Calculated properties

compound  space group  system  theory  bulk elastic modulus [GPa]
D022 VAl3  I4/mmm  -  r2SCAN meta-GGA  133
Zn2SbTi3O8  R-3m  on the lattice of Zn2SbNi3O8  r2SCAN meta-GGA  240